Crystal	Space group	Method	Result
RbLuGeSe3	P21/m	r2SCAN+rVV10	Rb 4p electron count per atom (filled states) 6.0; Rb 4p-band center vs. VBM (occupied states) -11.17 eV; Lu 5d electron count per atom (filled states) 1.9; Lu 4f electron count per atom (filled states) 14; Lu 4f-band center vs. VBM (occupied states) -4.49 eV; Ge 4s electron count per atom (filled states) 1.7
Ga<sub>2</sub>Ru<sub>3</sub>V	P4/mmm, tetragonal	r2SCAN	V 3d electron count per atom (filled states) 3.7; occupied V 3d band center relative to the Fermi level -2.90 eV; Ru 4d electron count per atom (filled states) 7.4; occupied Ru 4d band center relative to the Fermi level -2.60 eV; Ga 4s electron count per atom (filled states) 1.0; occupied Ga 4s band center relative to the Fermi level -7.60 eV
C<sub>4</sub>H<sub>5</sub>N<sub>3</sub>O<sub>4</sub>S	P2<sub>1</sub>/c, monoclinic	r2SCAN+rVV10	N 2p electron count per atom (filled states) 3.6; N 2p-band center vs. VBM (occupied states) -5.55 eV; S 3p electron count per atom (filled states) 3.8; S 3p-band center vs. VBM (occupied states) -3.76 eV
O<sub>13</sub>P<sub>3</sub>RhSi<sub>2</sub>	P321, trigonal	r2SCAN	Rh 4d electron count per atom (filled states) 7.2; Rh 4d-band center vs. VBM (occupied states) -1.89 eV; Si 3p electron count per atom (filled states) 0.9; Si 3p-band center vs. VBM (occupied states) -7.86 eV; P 3p electron count per atom (filled states) 1.0; P 3p-band center vs. VBM (occupied states) -7.14 eV
Sr3SbN	P63/mmc	r2SCAN+rVV10	Sb 5s electron count per atom (filled states) 1.8; Sb 5s-band center vs. VBM (occupied states) -8.51 eV; Sb 5p electron count per atom (filled states) 4.9; Sb 5p-band center vs. VBM (occupied states) -1.68 eV; N 2p electron count per atom (filled states) 4.8; N 2p-band center vs. VBM (occupied states) -1.49 eV
CeOs<sub>4</sub>Sb<sub>12</sub>	Im-3, cubic	r2SCAN	Sb 5s electron count per atom (filled states) 1.6; occupied Sb 5s band center relative to the Fermi level -9.21 eV; Sb 5p electron count per atom (filled states) 3.2; occupied Sb 5p band center relative to the Fermi level -2.98 eV
TaCoIr2	P4/mmm	r2SCAN	Ta 5d electron count per atom (filled states) 3.9; occupied Ta 5d band center relative to the Fermi level -3.81 eV; Co 3d electron count per atom (filled states) 7.7; occupied Co 3d band center relative to the Fermi level -2.26 eV; Ir 5d electron count per atom (filled states) 7.9; occupied Ir 5d band center relative to the Fermi level -3.60 eV
BaPt2Si2	Fddd	r2SCAN	Ba 5p electron count per atom (filled states) 6.0; occupied Ba 5p band center relative to the Fermi level -13.69 eV; Pt 5d electron count per atom (filled states) 9.0; occupied Pt 5d band center relative to the Fermi level -4.35 eV; Si 3p electron count per atom (filled states) 3.0; occupied Si 3p band center relative to the Fermi level -3.84 eV
Co<sub>2</sub>IrSc<sub>3</sub>Sn<sub>3</sub>	P-62m, hexagonal	r2SCAN	Sn 5s electron count per atom (filled states) 1.4; occupied Sn 5s band center relative to the Fermi level -8.03 eV; Sn 5p electron count per atom (filled states) 3.1; occupied Sn 5p band center relative to the Fermi level -3.15 eV
GaO<sub>5</sub>RhSr<sub>2</sub>	Cmc2<sub>1</sub>, orthorhombic	r2SCAN	Ga 4s electron count per atom (filled states) 0.5; Ga 4s-band center vs. VBM (occupied states) -6.79 eV; Ga 4p electron count per atom (filled states) 0.7; Ga 4p-band center vs. VBM (occupied states) -4.75 eV; Rh 4d electron count per atom (filled states) 7.4; Rh 4d-band center vs. VBM (occupied states) -2.26 eV
Ta4Nb2C3P3	C2/c	r2SCAN	Ta 5d electron count per atom (filled states) 3.9; occupied Ta 5d band center relative to the Fermi level -4.38 eV; Nb 4d electron count per atom (filled states) 4.2; occupied Nb 4d band center relative to the Fermi level -4.05 eV; C 2p electron count per atom (filled states) 3.3; occupied C 2p band center relative to the Fermi level -5.19 eV
Ag<sub>2</sub>Br<sub>7</sub>Fr<sub>3</sub>	I4/mmm, tetragonal	r2SCAN+rVV10	Ag 4d electron count per atom (filled states) 9.6; occupied Ag 4d band center relative to the Fermi level -3.64 eV; Br 4p electron count per atom (filled states) 5.6; occupied Br 4p band center relative to the Fermi level -1.79 eV
CoCuHf<sub>4</sub>P<sub>2</sub>	Pm, monoclinic	r2SCAN	P 3p electron count per atom (filled states) 3.8; occupied P 3p band center relative to the Fermi level -4.61 eV
Ba2Ag3In4Al	P-4m2	r2SCAN	In 5p electron count per atom (filled states) 2.5; occupied In 5p band center relative to the Fermi level -2.18 eV; Al 3p electron count per atom (filled states) 2.3; occupied Al 3p band center relative to the Fermi level -2.79 eV
BaSi	Cmcm, orthorhombic	r2SCAN	Ba 5p electron count per atom (filled states) 6.0; occupied Ba 5p band center relative to the Fermi level -14.05 eV; Si 3p electron count per atom (filled states) 3.6; occupied Si 3p band center relative to the Fermi level -2.23 eV
AgBiOS	Pcca, orthorhombic	r2SCAN	O 2p electron count per atom (filled states) 4.9; O 2p-band center vs. VBM (occupied states) -3.64 eV; S 3p electron count per atom (filled states) 4.9; S 3p-band center vs. VBM (occupied states) -2.11 eV
K2Ti(IO3)6	R-3	r2SCAN	O 2p electron count per atom (filled states) 4.9; O 2p-band center vs. VBM (occupied states) -2.29 eV
ZnGaCr4Se8	F-43m	r2SCAN	Zn 3d electron count per atom (filled states) 10; occupied Zn 3d band center relative to the Fermi level -7.89 eV; Ga 4s electron count per atom (filled states) 1.1; occupied Ga 4s band center relative to the Fermi level -7.98 eV; Ga 4p electron count per atom (filled states) 1.6; Cr 3d electron count per atom (filled states) 4.7
Cm<sub>2</sub>MoN<sub>4</sub>	Fddd, orthorhombic	r2SCAN	N 2p electron count per atom (filled states) 3.9; N 2p-band center vs. VBM (occupied states) -2.46 eV
NH4TlBr3	P1, no. 1	r2SCAN+rVV10	H 1s electron count per atom (filled states) 0.5; H 1s-band center vs. VBM (occupied states) -8.47 eV; Br 4p electron count per atom (filled states) 5.4; Br 4p-band center vs. VBM (occupied states) -1.68 eV
Br<sub>2</sub>Te<sub>2</sub>Th	C2/m, monoclinic	r2SCAN+rVV10	Th 6d electron count per atom (filled states) 2.4; Th 5f electron count per atom (filled states) 0.6; Th 5f-band center vs. VBM (occupied states) -2.13 eV; Te 5s electron count per atom (filled states) 1.8; Te 5s-band center vs. VBM (occupied states) -10.66 eV; Te 5p electron count per atom (filled states) 4.1
Mg8Ag2Al	Imm2	r2SCAN	Ag 4d electron count per atom (filled states) 9.9; occupied Ag 4d band center relative to the Fermi level -5.51 eV; Al 3p electron count per atom (filled states) 3.9; occupied Al 3p band center relative to the Fermi level -2.46 eV
BiF<sub>5</sub>Mn	C2/c, monoclinic	r2SCAN+U	F 2p electron count per atom (filled states) 5.7; F 2p-band center vs. VBM (occupied states) -4.12 eV
CaScIn4O8	R3m	r2SCAN	O 2p electron count per atom (filled states) 5.0; occupied O 2p band center relative to the Fermi level -5.26 eV